DFT results

compound  case  functional  remark  result
otherwise clean AlN(10-10)  reaction H2O(g) + Cl* → OH* + HCl(g) (exchange with a surface group; the molecule's H atom bonds to the surface group's Cl atom, and the rest of the molecule stays on the surface) at a surface Al atom, a neighbouring N bears H, 1.23 nm² cell  transition-state theory on RPBE//r2SCAN+rVV10  not checked against measurements; a barrierless path may exist; the products lie above the transition state; the saddle may be that of another motion  log10 of the rate in s⁻¹ per unoccupied site for gas-phase reactant at 1 Torr crossing the barrier at 1100 °C 1.0; log10 of the rate in s⁻¹ per unoccupied site for gas-phase reactant at 1 Torr crossing the barrier at 1350 °C 1.4; log10 of the rate in s⁻¹ per unoccupied site for gas-phase reactant at 1 Torr crossing the barrier at 1600 °C 1.7
SiCl₂F* → SiCl₂* + F* on the Mo/Si-terminated (110) surface of tetragonal MoSi₂  -  RPBE//rev-vdW-DF2  not checked against measurements  ΔE of reaction with adsorbates at infinite separation 0.33 eV